Compound & Space group & observed & Method & Result \\
\hline
monoclinic Sr2Ni3Sb2O12 & C2/m & - & r²SCAN & maximum local moment m_max 1.62 μB \\
orthorhombic Cr2O5 & Pmmn & - & r2SCAN+rVV10 & maximum local moment m_max 0.68 μB; magnetisation μ0M 0.00 T; energy advantage of parallel spin alignment over the best alternative arrangement -99 meV per magnetic atom \\
monoclinic KCr3O8 & C2/m & - & r2SCAN+rVV10 & maximum local moment m_max 2.21 μB; magnetisation μ0M 0.00 T; energy advantage of parallel spin alignment over the best alternative arrangement -11 meV per magnetic atom \\
orthorhombic CeAuGa & Imm2 & - & r²SCAN & maximum local moment m_max 1.03 μB; magnetisation μ0M 0.19 T; modulus of the electron spin polarization P(EF) 34 %; energy advantage of parallel spin alignment over the best alternative arrangement 1 meV per magnetic atom \\
Ni2FeGa & Fm-3m & Ni2FeGa (orthorhombic martensite): saturation moment per atom 0.792 μB (5 K) & PBE & maximum local moment m_max 2.81 μB; magnetisation μ0M 0.82 T; modulus of the electron spin polarization P(EF) 53 %; energy advantage of parallel spin alignment over the best alternative arrangement 45 meV per magnetic atom \\
monoclinic FeBrCl2 & C2/m & - & r2SCAN+U+rVV10 & maximum local moment m_max 4.02 μB; magnetisation μ0M 0.00 T; energy advantage of parallel spin alignment over the best alternative arrangement -7 meV per magnetic atom \\
trigonal MnBr2 & P-31m & MnBr2 (trigonal, P-3m1): ordered moment 5 μB (for Mn, 1.35 K) & r²SCAN & maximum local moment m_max 4.48 μB; magnetisation μ0M 0.25 T; energy advantage of parallel spin alignment over the best alternative arrangement -49 meV per magnetic atom \\
wurtzite-derived MnGeN2 & - & ordered moment 3.5 μB (for Mn, 298 K) & r2SCAN+rVV10 & maximum local moment m_max 3.84 μB; magnetisation μ0M 0.00 T; energy advantage of parallel spin alignment over the best alternative arrangement -236 meV per magnetic atom \\
rhombohedral CoMnF6 & R-3 & - & r2SCAN+U & maximum local moment m_max 2.62 μB; magnetisation μ0M 0.74 T; energy advantage of parallel spin alignment over the best alternative arrangement 2 meV per magnetic atom \\
TlNiO3 & P21/c & - & r2SCAN+U & maximum local moment m_max 1.55 μB; magnetisation μ0M 0.22 T; energy advantage of parallel spin alignment over the best alternative arrangement 18 meV per magnetic atom \\
orthorhombic FeSnO3(OH) & Pmc21 & - & r2SCAN+U & maximum local moment m_max 3.97 μB; magnetisation μ0M 0.00 T; energy advantage of parallel spin alignment over the best alternative arrangement -16 meV per magnetic atom \\
hollandite-type KCr4O8 & - & saturation moment per atom 0.68 μB & r²SCAN & maximum local moment m_max 1.94 μB; magnetisation μ0M 0.75 T; modulus of the electron spin polarization P(EF) 100 %; energy advantage of parallel spin alignment over the best alternative arrangement 10 meV per magnetic atom \\